Computed values

At the r2SCAN+U level, the (100) surface plane of CuNiO2 [C2/m, monoclinic] shows a surface energy γ of 0.8 J/m².